Calculated properties

[r2SCAN+rVV10] orthorhombic CsGdZnSe₃ in Cmcm, No. 63: effective mass of electrons = 4.30 mₑ
[r2SCAN+rVV10] triclinic C₁₅H₁₈O₄S in P1̄, No. 2: formation energy from the elements = -0.24 eV atom⁻¹